Simulation summary

Formula & Space group & Method & Unscreened plasma energy of free electrons [eV] & Least unscreened plasma energy over polarisations [eV] & Lowest plasmon [eV] & Sunlight absorbed by an opaque piece [%] & Daylight through a 10 nm film [%] & Width of hyperbolic range [eV] \\
\hline
Ti$_4$Mo$_2$Al$_3$ & #12 & DFT-r2SCAN & 3.08 & 2.48 & 18.09 & 42 & 20 & 0.00 \\